According to hybrid DFT (HSE06), CaFe2Si2 (space group I4/mmm, tetragonal) (+2% axial strain in the [100] direction) has a net magnetic moment μ of 1.13 Bohr magnetons per atom.
According to GFN1-xTB (tight binding), Ti3NbC4 (space group R-3m, rhombohedral) has a lowest ω_opt(Γ) (< 0 if imaginary) of 123.6 cm^-1.
According to DFT (r2SCAN), Ta3Zr3CN2 (space group P3m1, trigonal) has a D(E) averaged from about 0.2 eV below to about 0.2 eV above EF of 0.500 states/eV per atom.
According to DFT (LDA), K3GeSe3 (space group C2/m, monoclinic) (under biaxial strain of -2.4% in the (010) plane) has a calculated smallest valence-to-conduction band gap at the same k-point of 2.070 eV.